DFT results

Calculations on HgInGa4S8 (P-42m) with PET-MAD-S 1.6 (machine-learned potential) (remark: doubtful: it relaxed to a cell whose proportions differ from the given one's by over 8%; without LO-TO splitting) yield an ω_max(Γ) of 355 cm-1.
With DFT (PBEsol), we obtain for Zr2TiGe (Cmcm) (remark: without LO-TO splitting) an ω_max(Γ) of 248 cm-1.